First-principles data

## o-HfO2 (Pca21, No. 29), Al-for-Hf substitution paired with a Ta-for-Hf substitution (AlHf–TaHf), charge -1, spin 1/2, about C1 symmetry, nucleus: Hf with 7 O at 2.03 to 2.29 Å, 3.46 Å from the atom with the most spin
r2SCAN on HSE06 geometries results
remark: hardly checked against measurements for such a metal; the electron may be partly the host's own; the isotropic part lacks core polarization
¹⁷⁷Hf isotropic hyperfine parameter a_iso: 7.02 MHz
axial part (A∥ − A_iso)/2 of the ¹⁷⁷Hf hyperfine tensor: 0.29 MHz

## hafnium zirconium oxide (HfZrO4) (Pc, No. 7), Ta-for-Hf substitution paired with the H interstitial (Ta_Hf–H_i), polar orthorhombic phase, Hf and Zr in alternate (001) planes, charge +1, spin 1/2, about C1 symmetry, nucleus: Hf with 7 O at 2.08 to 2.21 Å and 1 H at 2.44 Å, 3.85 Å from the atom with the most spin
DD-PBE0 on HSE06 geometries results
remark: hardly checked against measurements for such a metal; this charge is never the stable one; the isotropic part lacks core polarization
¹⁷⁷Hf isotropic hyperfine parameter a_iso: 3.75 MHz
axial part (A∥ − A_iso)/2 of the ¹⁷⁷Hf hyperfine tensor: 0.40 MHz